Simulation summary

HSE06 hybrid DFT predicts that Cs4TiF10 in C2 has a theoretical lowest direct bandgap of 3.52 eV.